[PET-MAD-S 1.6 (machine-learned potential)] Ga2PAs [R3m], R3m order with 38% unlike pairs: E_form = -0.47 eV atom⁻¹
[PBE+U] Rb3PdMnO4 [Cmcm]: E_form = -1.57 eV atom⁻¹
[vdW-DF-C09] nickel(II) metaphosphate [P-1] (remark: doubtful: it includes the strain energy of another functional's geometry): E_form = -1.70 eV atom⁻¹
[PBE+D3(BJ)] NaCl-type cadmium(II) sulfide: E_form = -0.62 eV atom⁻¹; vs measured: CdS (greenockite, P63mc): formation enthalpy -161.9 kJ/mol, or -0.839 eV/atom (298.15 K)
[PET-OMat-S (machine-learned potential)] Li2ScVRh4 [R-3m]: E_form = -0.49 eV atom⁻¹
[PBE] TiNbAlC [P63mc]: E_form = -0.69 eV atom⁻¹
[PBEsol] AuInSSe [R3m] (remark: doubtful: it includes the strain energy of another functional's geometry): E_form = -0.22 eV atom⁻¹
[PBE] MnWF6 [R-3]: E_form = -2.36 eV atom⁻¹